Compound & Case & Method & Remark & Result \\
\hline
the reaction Al(CH3CH(CH2)CH3)(acac)* → Al(acac)* + CH3CH(CH2)CH3* on Al/Cu-terminated η2-CuAl(001) (axes b < c < a) & acac: acetylacetonate & RPBE//rev-vdW-DF2 & this method puts whole depositions too far uphill & reaction energy (each species adsorbed separately) 0.61 eV \\
one Ag atom inserted into a silicon-rich a-SiN:H network containing 13% hydrogen & Fermi level at mid-gap & PBEsol on r²SCAN geometries & not checked against measurements; the glass is a bond-switching model; no lower charge was tried & most stable charge state -1 e \\
a-InGaZnO (In:Ga:Zn = 1:3:6) & Ga atom (bonded to 4 O; 2.69 Å from the defect) at an O vacancy (charge +2; the missing O was bonded to 2 Ga and 1 Zn; nearest metals Ga at 1.8 Å, Zn at 1.9 Å, Ga at 2.7 Å, In at 3.1 Å and Zn at 3.1 Å) & DFT-r2SCAN & not checked against measurements; a learned potential made the glass; without the cell's charged background, about 0.2 eV higher per unit of positive charge; with the core hole its sign may differ & initial-state Ga 1s binding-energy shift (relative to its element's mean in the defect-free film) -0.18 eV; initial-state Ga 1s binding-energy shift (relative to the same atom without the defect) -0.10 eV \\
H_i in a-In-Si-Zn-O (In:Si:Zn = 3:1:2) & mean over samples, Fermi level at the conduction band minimum, against ½H2 & DFT-HSE06 & a learned potential made the glass; the activation energy is too high, to judge by measurements on In-Ga-Zn oxides & lowest formation energy plus long-range migration barrier (charge +1) 0.24 eV \\